Calculated properties

1. hydroxylated hexagonal La₂O₃(0001) surface at a coverage of 10.0 OH nm⁻², Cl atom (bonded to Hf, and to 2 La of the surface) of intact adsorbed HfCl4, 0.83 nm⁻² coverage: HSE06 ΔSCF on r²SCAN+rVV10 geometries (remark: its lab check passed, but had no case like this; one of several forms of this termination; the surface is metastable, as it has a lower form; a bond of the surface opens; a little less sure, as it converged slowly) binding energy Eb of the chlorine 2p3/2 level with respect to the vacuum level of the surface without adsorbates (calibrated to one measured line) 202.18 eV
2. bare InP(110) surface, Cl atom (in Cl5Si2; bonded to Si; one of 5 alike) of reacted Si2Cl6 (split into Cl5Si2 (on P) and Cl (on In)), 0.68 nm⁻² coverage: HSE06 ΔSCF on r²SCAN+rVV10 geometries (remark: its lab check passed, but had no case like this; other products may be lower) binding energy Eb of the chlorine 2p3/2 level with respect to the vacuum level of the surface without adsorbates (calibrated to one measured line) 204.87 eV
3. bare GaN(101̄0) surface, Cl atom (bonded to Ga of the surface) of reacted HCl (split into Cl (on Ga) and H (on N)), 1.01 nm⁻² coverage: HSE06 ΔSCF on r²SCAN+rVV10 geometries (remark: its lab check passed, but had no case like this; other products may be lower) binding energy Eb of the chlorine 2p3/2 level with respect to the vacuum level of the surface without adsorbates (calibrated to one measured line) 203.31 eV
4. bare AlN(101̄0) surface, Cl atom (in Cl2HSi; bonded to Si) of reacted SiHCl3 (split into Cl2HSi (on Al and N) and Cl (on Al)), 1.08 nm⁻² coverage: HSE06 ΔSCF on r²SCAN+rVV10 geometries (remark: its lab check passed, but had no case like this; other products may be lower) binding energy Eb of the chlorine 2p3/2 level with respect to the vacuum level of the surface without adsorbates (calibrated to one measured line) 204.79 eV
5. p(2×2) asymmetric-dimer reconstruction of clean Ge(100), Cl atom (bonded to Al, and to Ge of the surface) of intact adsorbed AlMe2Cl, 0.78 nm⁻² coverage: r²SCAN ΔSCF on r²SCAN+rVV10 geometries (remark: its lab check passed, but had no case like this; at best metastable, as a reacted form is lower) binding energy Eb of the chlorine 2p3/2 level with respect to the vacuum level of the surface without adsorbates (calibrated to one measured line) 203.83 eV
6. bare Ir(111), Cl atom (in Cl3Mo; bonded to Mo, and to Ir of the surface; one of 2 alike) of the adsorbed product of the step MoCl4* → MoCl3* + Cl* (earlier: MoCl5 dissociates at its bond to Cl), coverage 0.98 per nm²: PBEsol ΔSCF on r²SCAN+rVV10 geometries (remark: its lab check passed, but had no case like this; the product may have lower forms) Cl 2p3/2 binding energy (referenced to the Fermi level, calibrated to one measured line) 198.52 eV
7. α-cristobalite SiO2(101) with 4.9 single silanols per nm², Cl atom (in Cl3HW; bonded to W; Cl-W 2.27 Å) of the adsorbed product of the step O-WCl4* + AlHMe2 → O-WHCl3* + AlMe2Cl (earlier: WCl5 binds at O-H and loses Cl as HCl), coverage 0.61 per nm²: PBEsol ΔSCF on r²SCAN+rVV10 geometries (remark: its lab check passed, but had no case like this; the product may have lower forms; less sure, as electrons probably drifted into a level that the hole pulls down) binding energy Eb of the chlorine 2p3/2 level with respect to the vacuum level of the surface without adsorbates (calibrated to one measured line) 204.75 eV
8. beta-Si₃N₄ (0001) (clean surface), Cl atom (bonded to Si of the surface) of the adsorbed product of the step SiCl3* → SiCl2* + Cl* (earlier: Si2Cl6 dissociates at its bond to SiCl3; SiCl3 = trichlorosilyl), 0.67 nm⁻² coverage: HSE06 ΔSCF on r²SCAN+rVV10 geometries (remark: its lab check passed, but had no case like this; the surface is metastable, as it has a lower form; the product may have lower forms) binding energy Eb of the chlorine 2p3/2 level with respect to the vacuum level of the surface without adsorbates (calibrated to one measured line) 204.32 eV
9. bare (111)-oriented copper surface, Cl atom (bonded to W, and to 2 Cu of the surface; one of 2 alike) of intact adsorbed WCl5, 1.14 nm⁻² coverage: RPBE ΔSCF on r²SCAN+rVV10 geometries (remark: its lab check passed, but had no case like this; may be in another magnetic state) Cl 2p3/2 binding energy (referenced to the Fermi level, calibrated to one measured line) 198.24 eV
10. hydroxylated α-Al2O3(0001), with 15.3 bridging OH per nm², Cl atom (in Cl2OV; bonded to V; accepting an H bond from O; Cl-V 2.24 Å) of the adsorbed product of the step O-H* + VOCl3 → O-VOCl2* + HCl, coverage 0.73 per nm²: HSE06 ΔSCF on r²SCAN+rVV10 geometries (remark: its lab check passed, but had no case like this; the product may have lower forms) binding energy Eb of the chlorine 2p3/2 level with respect to the vacuum level of the surface without adsorbates (calibrated to one measured line) 202.65 eV
11. hydroxylated monoclinic ZrO2(-111), with 4.5 bridging OH per nm², Cl atom (bonded to Zr of the surface; accepting an H bond from O) of reacted HfCp2Cl2 (split into C10H10ClHf (on O) and Cl (on Zr)), coverage 0.75 per nm²: r²SCAN ΔSCF on r²SCAN+rVV10 geometries (remark: its lab check passed, but had no case like this; other products may be lower) binding energy Eb of the chlorine 2p3/2 level with respect to the vacuum level of the surface without adsorbates (calibrated to one measured line) 202.59 eV
12. SiO2 on the polar faces of 4H-SiC, added Cl atom (bonded to 1 C at 1.77 Å; 0.8 Å into the amorphous SiO2 from the interface at the C face (000-1) of 4H-SiC) at a C dangling bond (backed by three Si) with added Cl (charge 0; 0.1 Å into the 4H-SiC from the interface at the C face (000-1) of 4H-SiC) in a stack: HSE06 ΔSCF (remark: atoms' shifts narrowly missed their lab check; one small model of the interface) Cl 2p3/2 BE (vs. 4H-SiC VBM, calibrated to one measured line) 198.02 eV
13. bare Ag(111), Cl atom (bonded to 3 Ag of the surface) of the adsorbed product of the step MoCl5 → MoCl4* + Cl*, coverage 0.87 per nm²: PBEsol ΔSCF on r²SCAN+rVV10 geometries (remark: its lab check passed, but had no case like this; may be in another magnetic state; the product may have lower forms) Cl 2p3/2 binding energy (referenced to the Fermi level, calibrated to one measured line) 196.93 eV
14. bare InAs(110) surface, Cl atom (bonded to In of the surface) of the adsorbed product of the step MoO2Cl2 → MoO2Cl* + Cl*, 0.64 nm⁻² coverage: PBEsol ΔSCF on r²SCAN+rVV10 geometries (remark: its lab check passed, but had no case like this; the product may have lower forms) binding energy Eb of the chlorine 2p3/2 level with respect to the vacuum level of the surface without adsorbates (calibrated to one measured line) 202.48 eV
15. clean monoclinic HfO₂(1̄11) surface, Cl atom (bonded to Ta; Cl-Ta 2.32 Å) of intact adsorbed TaCl5, 0.76 nm⁻² coverage: r²SCAN ΔSCF on r²SCAN+rVV10 geometries (remark: its lab check passed, but had no case like this) binding energy Eb of the chlorine 2p3/2 level with respect to the vacuum level of the surface without adsorbates (calibrated to one measured line) 203.79 eV
16. dimerized Si(100) (2×1) with a monolayer of F, one on each dimer atom, Cl atom (bonded to Al; Cl-Al 2.12 Å; one of 2 alike) of intact adsorbed AlCl3, 0.85 nm⁻² coverage: HSE06 ΔSCF on r²SCAN+rVV10 geometries (remark: its lab check passed, but had no case like this; at best metastable, as a reacted form is lower) binding energy Eb of the chlorine 2p3/2 level with respect to the vacuum level of the surface without adsorbates (calibrated to one measured line) 204.96 eV
17. anatase TiO₂(001) hydroxylated to 4.7 terminal OH groups/nm², Cl atom (bonded to Hf, and to Ti of the surface; one of 3 alike) of intact adsorbed HfCl4, 0.78 nm⁻² coverage: PBEsol ΔSCF on r²SCAN+rVV10 geometries (remark: its lab check passed, but had no case like this; the real surface's full reconstruction is left out) binding energy Eb of the chlorine 2p3/2 level with respect to the vacuum level of the surface without adsorbates (calibrated to one measured line) 204.21 eV
18. bare Cu2O(111), Cl atom (bonded to Cu of the surface) of reacted Si(nPr)Cl3 (split into C3H7Cl2Si (on Cu and O) and Cl (on Cu)), coverage 0.81 per nm²: r²SCAN ΔSCF on r²SCAN+rVV10 geometries (remark: its lab check passed, but had no case like this; another termination may be more stable; the surface is metastable, as it has a lower form; includes a rearrangement of the slab; other products may be lower) binding energy Eb of the chlorine 2p3/2 level with respect to the vacuum level of the surface without adsorbates (calibrated to one measured line) 203.13 eV
19. bixbyite Y₂O₃ exposing an adsorbate-free (111) plane, Cl atom (in Cl3Hf; bonded to Hf) of reacted HfCl4 (split into Cl3Hf (on O and Y) and Cl (on Y)), 0.52 nm⁻² coverage: HSE06 ΔSCF on r²SCAN+rVV10 geometries (remark: its lab check passed, but had no case like this; other products may be lower) binding energy Eb of the chlorine 2p3/2 level with respect to the vacuum level of the surface without adsorbates (calibrated to one measured line) 202.60 eV
20. bare (111)-oriented platinum surface, Cl atom (in ClF; bonded to F, and to Pt of the surface) of reacted ClF3 (split into ClF (on Pt) and 2 × F (on Pt)), 0.94 nm⁻² coverage: r²SCAN ΔSCF on r²SCAN+rVV10 geometries (remark: its lab check passed, but had no case like this; other products may be lower) Cl 2p3/2 binding energy (referenced to the Fermi level, calibrated to one measured line) 199.46 eV
21. bare (111)-oriented aluminum surface, Cl atom (in AlCl2; bonded to Al) of the adsorbed product of the step AlCl3 → AlCl2* + Cl*, 0.91 nm⁻² coverage: PBEsol ΔSCF on r²SCAN+rVV10 geometries (remark: its lab check passed, but had no case like this; the product may have lower forms) Cl 2p3/2 binding energy (referenced to the Fermi level, calibrated to one measured line) 198.87 eV
22. bare Co(0001), Cl atom (in Cl2Mo; bonded to Mo, and to Co of the surface; one of 2 alike) of the adsorbed product of the step MoCl3* → MoCl2* + Cl* (earlier: MoCl5 dissociates at its bond to Cl, then the fragment gives Cl to the face), coverage 1.19 per nm²: RPBE ΔSCF on r²SCAN+rVV10 geometries (remark: its lab check passed, but had no case like this; the product may have lower forms) Cl 2p3/2 binding energy (referenced to the Fermi level, calibrated to one measured line) 198.65 eV
23. bare cubic TaN(100), distorted, Cl atom (bonded to Ta of the surface; one of 2 alike) of reacted GeCl4 (split into Cl2Ge (on Ta) and 2 × Cl (on Ta)), coverage 0.65 per nm²: RPBE ΔSCF on r²SCAN+rVV10 geometries (remark: its lab check passed, but had no case like this; the thin slab distorts; the surface is metastable, as it has a lower form; the slab is probably too thin, so it may be 0.4 eV off; other products may be lower) Cl 2p3/2 binding energy (referenced to the Fermi level, calibrated to one measured line) 198.39 eV
24. bare (111)-oriented rhodium surface, Cl atom (bonded to Ga, and to Rh of the surface; one of 2 alike) of intact adsorbed GaCl3, 1.01 nm⁻² coverage: RPBE ΔSCF on r²SCAN+rVV10 geometries (remark: its lab check passed, but had no case like this; at best metastable, as a reacted form is lower) Cl 2p3/2 binding energy (referenced to the Fermi level, calibrated to one measured line) 198.12 eV